Computed values

When InP (F-43m) at a substitutional Si doping level of 3.1×10²⁰ cm⁻³ (P-site dopant fraction x = 1.56%) (periodically repeated neutral impurity, at the pure host's r2SCAN+rVV10 lattice constants, SOC not included) is calculated with LAK on r²SCAN geometries (remark: the same calculation in HSE06 missed its lab check), the calculated doping-induced band gap change between the host-like band edges is -0.076 eV. We ran rev-vdW-DF2//r²SCAN+rVV10 on the etch step (*O)SiF3 + H(g) → *OH + SiF3(g) (H• breaking the last Si-O back bond, from the O side; once the site has reacted with 2 HF) on α-cristobalite SiO2(101) surface with a coverage of 4.9 F/nm² (cell area 1.63 nm²) (remark: r2SCAN+rVV10 missed its lab check on barriers; a lower path may exist; semilocal DFT tends to lower or remove radicals' barriers) and found that its Ea (from the adsorbed state) is 1.33 eV, its TS energy relative to isolated reactants is 1.27 eV, its reverse barrier from the adsorbed products is 1.05 eV and its ΔE_overall (maximum of later-state minus earlier-state energy, incl. desorption) is 1.33 eV. When an O atom (bonded to 1 Ga and 2 Zn; 3.00 Å from the defect) at interstitial H (charge -1; as H on metal; nearest metals Ga at 1.6 Å, Zn at 2.0 Å, Ga at 2.8 Å, In at 3.0 Å and Ga at 3.3 Å) in amorphous InGaZnO4 is calculated with LAK on r²SCAN geometries (remark: such values missed their lab check; a learned potential made the glass; usually not the lowest form at this charge; includes a lasting rearrangement of the glass), the ¹⁷O C_Q is 4.07 MHz. We ran PBEsol ΔSCF on r²SCAN+rVV10 geometries on a Cl atom (in CH3Cl2Si; bonded to Si; one of 2 alike) of reacted SiMeCl3 (split into CH3Cl2Si (on O) and Cl (with no bond to the surface)) on amorphous Al2O3 with 7.2 OH groups/nm² (surface coverage 0.90 nm⁻²) (remark: not checked against measurements; one small patch, and a learned potential made the glass; the surface is metastable, as it has a lower form; other products may be lower) and found that its core-level Cl 2p3/2 binding-energy shift (relative to Cl bonded to Si in gaseous SiMeCl3) is -1.27 eV.